Q: What does scalar-relativistic r2SCAN give for the nickel–platinum neutral-atom pair in isolation (state: lowest found, ratio: interaction energy / unscreened nuclear repulsion energy) (remark: not checked against measurements)?
A: The φ(r = 0.35 Å) is 0.0858, the φ(r = 0.4 Å) is 0.0664, the φ(r = 0.45 Å) is 0.0524, the φ(r = 0.5 Å) is 0.0419, the φ(r = 0.6 Å) is 0.0267 and the φ(r = 0.7 Å) is 0.0169.

Q: What does scalar-relativistic r2SCAN give for an isolated pair of neutral Zn and Cd atoms (lowest electronic state found, the interaction energy over the bare nuclei's repulsion) (remark: not checked against measurements; the basis may hold a barely bound electron too tightly)?
A: The φ(r = 0.3 Å) is 0.130.

Task: estimate the scalar-relativistic r2SCAN result for the boron–argon neutral-atom pair in isolation (state: lowest found, ratio: interaction energy / unscreened nuclear repulsion energy) (remark: not checked against measurements).
Answer: φ(r = 0.3 Å) 0.223, φ(r = 0.35 Å) 0.181, φ(r = 0.4 Å) 0.149, φ(r = 0.45 Å) 0.124, φ(r = 0.5 Å) 0.106 and φ(r = 0.6 Å) 0.0800

Q: What does scalar-relativistic r2SCAN give for the lithium–molybdenum neutral-atom pair in isolation (state: lowest found, ratio: interaction energy / unscreened nuclear repulsion energy) (remark: not checked against measurements)?
A: The φ(r = 0.35 Å) is 0.153, the φ(r = 0.4 Å) is 0.124, the φ(r = 0.45 Å) is 0.101, the φ(r = 0.5 Å) is 0.0832, the φ(r = 0.6 Å) is 0.0575 and the φ(r = 0.7 Å) is 0.0410.

Q: What does scalar-relativistic r2SCAN give for an isolated pair of neutral Li and Cd atoms (lowest electronic state found, the interaction energy over the bare nuclei's repulsion) (remark: not checked against measurements)?
A: The φ(r = 0.8 Å) is 0.0295, the φ(r = 0.9 Å) is 0.0213, the φ(r = 1 Å) is 0.0154, the φ(r = 1.1 Å) is 0.0114, the φ(r = 1.2 Å) is 0.00852 and the φ(r = 1.3 Å) is 0.00649.

Q: What does scalar-relativistic r2SCAN give for the helium–tungsten neutral-atom pair in isolation (state: lowest found, ratio: interaction energy / unscreened nuclear repulsion energy) (remark: not checked against measurements; lacks spin-orbit coupling, which matters here)?
A: The φ(r = 0.6 Å) is 0.0402, the φ(r = 0.7 Å) is 0.0280, the φ(r = 0.8 Å) is 0.0198, the φ(r = 0.9 Å) is 0.0141, the φ(r = 1 Å) is 0.0100 and the φ(r = 1.1 Å) is 0.00702.

Q: What does scalar-relativistic r2SCAN give for the arsenic–krypton neutral-atom pair in isolation (state: lowest found, ratio: interaction energy / unscreened nuclear repulsion energy) (remark: not checked against measurements)?
A: The φ(r = 0.3 Å) is 0.135, the φ(r = 0.35 Å) is 0.106, the φ(r = 0.4 Å) is 0.0846, the φ(r = 0.45 Å) is 0.0678, the φ(r = 0.5 Å) is 0.0553 and the φ(r = 0.6 Å) is 0.0378.

Task: estimate the scalar-relativistic r2SCAN result for the carbon–tellurium neutral-atom pair in isolation (state: lowest found, ratio: interaction energy / unscreened nuclear repulsion energy) (remark: not checked against measurements).
Answer: φ(r = 0.45 Å) 0.0910, φ(r = 0.5 Å) 0.0756, φ(r = 0.6 Å) 0.0519, φ(r = 0.7 Å) 0.0361, φ(r = 0.8 Å) 0.0257 and φ(r = 0.9 Å) 0.0187

Q: What does scalar-relativistic r2SCAN give for an isolated pair of neutral Cu and La atoms (lowest electronic state found, the interaction energy over the bare nuclei's repulsion) (remark: not checked against measurements)?
A: The φ(r = 0.3 Å) is 0.122, the φ(r = 0.35 Å) is 0.0961, the φ(r = 0.4 Å) is 0.0766, the φ(r = 0.45 Å) is 0.0603, the φ(r = 0.5 Å) is 0.0479 and the φ(r = 0.6 Å) is 0.0317.

Task: estimate the scalar-relativistic r2SCAN result for the niobium–osmium neutral-atom pair in isolation (state: lowest found, ratio: interaction energy / unscreened nuclear repulsion energy) (remark: not checked against measurements).
Answer: φ(r = 0.35 Å) 0.0815, φ(r = 0.4 Å) 0.0639, φ(r = 0.45 Å) 0.0503, φ(r = 0.5 Å) 0.0394, φ(r = 0.6 Å) 0.0252 and φ(r = 0.7 Å) 0.0168

Task: estimate the scalar-relativistic r2SCAN result for the zinc–palladium neutral-atom pair in isolation (state: lowest found, ratio: interaction energy / unscreened nuclear repulsion energy) (remark: not checked against measurements).
Answer: φ(r = 0.7 Å) 0.0217, φ(r = 0.8 Å) 0.0149, φ(r = 0.9 Å) 0.0104, φ(r = 1 Å) 0.00733, φ(r = 1.1 Å) 0.00512 and φ(r = 1.2 Å) 0.00352

Q: What does scalar-relativistic r2SCAN give for the hydrogen–mercury neutral-atom pair in isolation (state: lowest found, ratio: interaction energy / unscreened nuclear repulsion energy) (remark: not checked against measurements)?
A: The φ(r = 0.07 Å) is 0.523, the φ(r = 0.1 Å) is 0.425, the φ(r = 0.125 Å) is 0.363, the φ(r = 0.15 Å) is 0.310, the φ(r = 0.2 Å) is 0.230 and the φ(r = 0.25 Å) is 0.177.

Q: What does scalar-relativistic r2SCAN give for the neon–selenium neutral-atom pair in isolation (state: lowest found, ratio: interaction energy / unscreened nuclear repulsion energy) (remark: not checked against measurements)?
A: The φ(r = 0.45 Å) is 0.0863, the φ(r = 0.5 Å) is 0.0711, the φ(r = 0.6 Å) is 0.0500, the φ(r = 0.7 Å) is 0.0349, the φ(r = 0.8 Å) is 0.0235 and the φ(r = 0.9 Å) is 0.0157.

Q: What does scalar-relativistic r2SCAN give for the scandium–barium neutral-atom pair in isolation (state: lowest found, ratio: interaction energy / unscreened nuclear repulsion energy) (remark: not checked against measurements)?
A: The φ(r = 0.6 Å) is 0.0378, the φ(r = 0.7 Å) is 0.0262, the φ(r = 0.8 Å) is 0.0191, the φ(r = 0.9 Å) is 0.0143, the φ(r = 1 Å) is 0.0107 and the φ(r = 1.1 Å) is 0.00787.

Q: What does scalar-relativistic r2SCAN give for the lanthanum–mercury neutral-atom pair in isolation (state: lowest found, ratio: interaction energy / unscreened nuclear repulsion energy) (remark: not checked against measurements)?
A: The φ(r = 0.4 Å) is 0.0572, the φ(r = 0.45 Å) is 0.0451, the φ(r = 0.5 Å) is 0.0363, the φ(r = 0.6 Å) is 0.0241, the φ(r = 0.7 Å) is 0.0162 and the φ(r = 0.8 Å) is 0.0112.

Task: estimate the scalar-relativistic r2SCAN result for the oxygen–tellurium neutral-atom pair in isolation (state: lowest found, ratio: interaction energy / unscreened nuclear repulsion energy) (remark: not checked against measurements).
Answer: φ(r = 1.1 Å) 0.00725, φ(r = 1.2 Å) 0.00421, φ(r = 1.3 Å) 0.00211, φ(r = 1.4 Å) 0.000688, φ(r = 1.5 Å) -0.000237 and φ(r = 1.6 Å) -0.000814

Task: estimate the scalar-relativistic r2SCAN result for the neon–indium neutral-atom pair in isolation (state: lowest found, ratio: interaction energy / unscreened nuclear repulsion energy) (remark: not checked against measurements).
Answer: φ(r = 0.5 Å) 0.0690, φ(r = 0.6 Å) 0.0467, φ(r = 0.7 Å) 0.0327, φ(r = 0.8 Å) 0.0236, φ(r = 0.9 Å) 0.0173 and φ(r = 1 Å) 0.0125

Task: estimate the scalar-relativistic r2SCAN result for the iron–bismuth neutral-atom pair in isolation (state: lowest found, ratio: interaction energy / unscreened nuclear repulsion energy) (remark: not checked against measurements).
Answer: φ(r = 0.35 Å) 0.0871, φ(r = 0.4 Å) 0.0681, φ(r = 0.45 Å) 0.0543, φ(r = 0.5 Å) 0.0437, φ(r = 0.6 Å) 0.0282 and φ(r = 0.7 Å) 0.0185

Q: What does scalar-relativistic r2SCAN give for an isolated pair of neutral Al and Rb atoms (lowest electronic state found, the interaction energy over the bare nuclei's repulsion) (remark: not checked against measurements)?
A: The φ(r = 1.1 Å) is 0.0117, the φ(r = 1.2 Å) is 0.00890, the φ(r = 1.3 Å) is 0.00672, the φ(r = 1.4 Å) is 0.00505, the φ(r = 1.5 Å) is 0.00380 and the φ(r = 1.6 Å) is 0.00287.

Task: estimate the scalar-relativistic r2SCAN result for the titanium–tin neutral-atom pair in isolation (state: lowest found, ratio: interaction energy / unscreened nuclear repulsion energy) (remark: not checked against measurements).
Answer: φ(r = 0.25 Å) 0.177, φ(r = 0.3 Å) 0.138, φ(r = 0.35 Å) 0.108, φ(r = 0.4 Å) 0.0867, φ(r = 0.45 Å) 0.0706 and φ(r = 0.5 Å) 0.0584

Q: What does scalar-relativistic r2SCAN give for the xenon–platinum neutral-atom pair in isolation (state: lowest found, ratio: interaction energy / unscreened nuclear repulsion energy) (remark: not checked against measurements; lacks spin-orbit coupling, which matters here)?
A: The φ(r = 2 Å) is 7.04e-05, the φ(r = 2.2 Å) is -9.53e-08 and the φ(r = 2.4 Å) is -1.99e-05.

Task: estimate the scalar-relativistic r2SCAN result for an isolated pair of neutral V and Sb atoms (lowest electronic state found, the interaction energy over the bare nuclei's repulsion) (remark: not checked against measurements).
Answer: φ(r = 0.6 Å) 0.0377, φ(r = 0.7 Å) 0.0254, φ(r = 0.8 Å) 0.0180 and φ(r = 0.9 Å) 0.0132

Task: estimate the scalar-relativistic r2SCAN result for the zinc–lutetium neutral-atom pair in isolation (state: lowest found, ratio: interaction energy / unscreened nuclear repulsion energy) (remark: not checked against measurements).
Answer: φ(r = 1.4 Å) 0.00121, φ(r = 1.5 Å) 0.000867, φ(r = 1.6 Å) 0.000628, φ(r = 1.8 Å) 0.000333, φ(r = 2 Å) 0.000172 and φ(r = 2.2 Å) 7.9e-05

Task: estimate the scalar-relativistic r2SCAN result for the phosphorus–xenon neutral-atom pair in isolation (state: lowest found, ratio: interaction energy / unscreened nuclear repulsion energy) (remark: not checked against measurements).
Answer: φ(r = 1.2 Å) 0.00793, φ(r = 1.3 Å) 0.00598, φ(r = 1.4 Å) 0.00443, φ(r = 1.5 Å) 0.00325, φ(r = 1.6 Å) 0.00236 and φ(r = 1.8 Å) 0.00123